Computed values

compound, symmetry, functional, mixing enthalpy with respect to Imm2 Cd4HgTe5 and Imm2 Cd4HgSe5 [meV atom⁻¹]
Cd4HgTe3Se2, No. 44, PBEsol, 10.73